{"formula": "monoclinic CdTe", "sg": "C2, #5", "case": "Bi_Cd center (site 2 of 2), doped at 1 in 12, biaxially strained by -1.5% in the (101̄0) plane", "xc": "DFT-PBE", "substitution energy [eV]": 1.19}